Simulation summary

At the r²SCAN molecular dynamics level, the recoil ejection of SiBr from the surface of Si(100)-(2×1):H surface (one H per dimer atom) after substitution of Br for H at 5.1 sites/nm² (kick along the outward normal to the group SiBr as a whole, which has 3 Si-Si bonds to the surface and whose Si lies 2.08 Å below the highest atom, 1.18 nm² cell at 0 K, one trajectory after a recoil of 17.54 eV) shows a kinetic energy of SiBr along the surface normal at t = 9.35 fs of 16.58 eV, a kinetic energy of SiBr along the surface normal at t = 19.14 fs of 14.44 eV, a kinetic energy of SiBr along the surface normal at t = 29.24 fs of 12.18 eV, a kinetic energy of SiBr along the surface normal at t = 39.75 fs of 10.93 eV, a kinetic energy of SiBr along the surface normal at t = 52.6 fs of 9.90 eV and a kinetic energy of SiBr along the surface normal at t = 64.23 fs of 9.09 eV.